Formula	Symmetry	System	Functional	Remark	Highest Γ-point phonon frequency [cm-1]
HgSrSi	P6_3/mmc	+2.4% uniaxial strain along [0001]	r2SCAN meta-GGA	doubtful: the k-mesh, or the interpolation on it, may be too coarse; without LO-TO splitting	258